Within PBEsol, Tl₂CdGeO₄ [I4̄] is found to have a heat of formation of -1.18 eV atom⁻¹.

SrLi2InGe [I4mm] was studied in PET-OMAD-S (machine-learned potential), where its minimum optical phonon frequency ω_min at the Γ point (imaginary modes negative) equals 84.28 cm⁻¹.